Calculated properties

Within OFR2, Pd3PtSb4 in P2/m is found to have a magnetic moment per atom of 0.00 μ_B/atom.
DyCuO2 in P63/mmc was studied in r²SCAN (remark: 4f moments left out), where its magnetic moment per atom equals 0.00 μ_B/atom.